low-density amorphous InGaZnO4 (4.75 g/cm³), Zn atom (bonded to 4 O at 1.90 to 2.02 Å), quenched, defect-free, sample ID 2; r2SCAN (remark: such values missed their lab check; a learned potential made the glass); C_Q(⁶⁷Zn): 22.0 MHz; η_Q: 0.37